LDA run on titanium-doped o-HfO2 (Pbcn), dopant content 6.25% of cation sites, clamped to the polar phase's (001) plane at 0% biaxial strain, in its own lowest orientation, one quasi-random Hf30Ti2O64 cell (remark: not checked against measurements) finished: shortest pseudocubic lattice parameter = 4.958 Å, intermediate pseudocubic lattice parameter = 5.170 Å, longest pseudocubic lattice parameter = 5.540 Å
ωB97M-V//ωB97X-D3(BJ) run on gaseous ScCl(OSiMe3), name: chloro(trimethylsiloxo)scandium (remark: not checked against measurements) finished: adiabatic ionisation energy to the rearranged cation = 6.08 eV
optB88-vdW//rev-vdW-DF2 run on the reaction MoO2I2* → MoO2I* + I* on Mo(321) precovered with 7.2 CH3 per nm², 1.11 nm² cell (remark: the same calculation in rev-vdW-DF2 missed its lab check on clean surfaces' barriers; the layer rearranges into a higher form than its reference, and a lower one may exist; the search may have missed a lower arrangement of the layer; no saddle, and the path may rise further) finished: barrier along the proposed path, relative to the adsorbed reactant = 0.80 eV, Ea,app along the proposed path (gas-phase reactant as reference) = -3.01 eV
r²SCAN run on oxygen-vacancy–sulfur complex near the interface of an amorphous ZrO2 film on amorphous Al2O3, 0.1 Å into the amorphous Al2O3 from interface 1 (remark: one site in one model; includes a wider rearrangement of the stack; a lower structure may be missing; not checked against measurements) finished: Eb(S) at constant q = +2 (vs. free S atom, Eb > 0 means bound) = 1.51 eV, dissociation energy for release of a free S atom, EF at midgap of a-ZrO2 = 2.66 eV
RPBE ΔSCF on r2SCAN+rVV10 geometries run on distorted form of the adsorbate-free c-TaN(100) surface, N atom (bonded to N, and to 2 Ta of the surface) of intact adsorbed N2, coverage 0.65 per nm² (remark: not checked against measurements; the thin slab distorts; the surface is metastable, as it has a lower form; the slab is probably too thin, so it may be 0.4 eV off) finished: N 1s XPS BE shift (ref. N bonded to N in N2 gas, adsorbate-free surface WF added) = -7.76 eV
ωB97M-V//ωB97X-D3(BJ) run on gaseous PdCl2(cod)⁺, cation of: dichloro(1,5-cyclooctadiene)palladium finished: multiplicity of the electronic ground state = 2
RPBE on r2SCAN geometries run on Ni-site Pt in amorphous Ni60Nb40, mean over sites (remark: the same calculation in r2SCAN missed its lab check; a learned potential made the glass; only 2 sites gave a value; sites were chosen for an easy hop of the host's atom) finished: vacancy-mechanism activation energy referenced to Ni self-diffusion, ΔEm − Eb with Eb positive for attraction = -0.15 eV
binary-encounter-Bethe (BEB) theory on G0W0 levels//ωB97X-D3(BJ) run on gaseous NbFCl, name: chlorofluoroniobium (remark: not checked against measurements) finished: total ionisation cross section σ_ion for 10 eV electrons = 0.346 Å², total ionisation cross section σ_ion for 12 eV electrons = 0.850 Å², total ionisation cross section σ_ion for 15 eV electrons = 2.18 Å², total ionisation cross section σ_ion for 20 eV electrons = 4.44 Å², total ionisation cross section σ_ion for 30 eV electrons = 7.25 Å², total ionisation cross section σ_ion for 50 eV electrons = 9.39 Å²
PBEsol on rescaled r2SCAN geometries run on BeSe (F-43m), cleavage on the (110) plane, cut between atomic planes 1.83 Å apart, with Be and Se outermost on both sides (remark: not checked against measurements) finished: Griffith work of fracture after relaxation in a 1×1 in-plane cell (both fracture surfaces together) = 1.252 J/m2, unrelaxed cleavage energy (total for both faces) = 2.19 J/m2, ideal cleavage strength (rigid separation, estimated at the opening where the r2SCAN stress peaks) = 16.2 GPa
r²SCAN run on W-site Ge in amorphous W2C, mean over sites (remark: a learned potential made the glass) finished: Bader charge of Ge = -0.05 e, Bader volume of Ge = 14.7 Å³, m_Ge = 0 μB, minimum interatomic distance to Ge = 2.40 Å
r2SCAN-D4/SMD//B3LYP-D4 run on F⁻-mediated splitting of SiH2(OH)-Ge(SiH3)3 (SiGe model cluster) at its Si–Ge bond under aqueous conditions, 3 further explicit waters, etchant at 1 mol/L, associative path (remark: this method missed its lab check; no saddle was found, so a constrained structure stands in for it; in ωB97M-V/SMD it lies below a neighboring minimum, so is no barrier from that side) finished: Gibbs energy at 25 °C of the second transition state, where the silicon–germanium bond breaks, referenced to infinitely separated reactants = 12.7 kJ/mol
ωB97M-V//r2SCAN+rVV10 run on ScF3(100) at its sixfold site, ligand transfer F* + SiCl2(CH3)2 → Cl* + SiFCl(CH3)2, which hands Cl to a top Sc atom (originally bonded to 6 F), 1.62 nm² cell (remark: r2SCAN+rVV10 missed its lab check on barriers; a lower path may exist; a more strongly bound state lies off this path; other bonds change too; the barrier may be largely the molecule's release from another site; the saddle covers only part of the step) finished: overall activation barrier including product desorption (maximum energy increase from any state to a subsequent one) = 1.03 eV